ZB InP, pair made of silicon on the indium site and a phosphorus vacancy defect (Si_In–Vac_P), charge state 0 by r²SCAN (remark: the vacancy's electrons may be shared out unevenly) → mean QTAIM charge q(P) of 2 atoms 4.2 Å from the centre of the defect -0.81 e, mean QTAIM charge q(In) of 3 atoms 4.3 Å from the centre of the defect 0.82 e, mean QTAIM charge q(P) of 2 atoms 4.3 Å from the centre of the defect -0.81 e
adsorbate-free Ru(0001), P atom (bonded to 3 Cl, and to Ru of the surface) of intact adsorbed PCl3, adsorbate coverage of 0.99 per nm² by r2SCAN on r2SCAN+rVV10 geometries (remark: at best metastable, as a reacted form is lower) → Bader charge on P in the ground state 1.14 e, Bader charge on core-ionised P, counting the hole's positive charge 0.40 e, ΔN_Bader of the adsorbate (core-hole state minus ground state, overestimates charge transfer) 1.26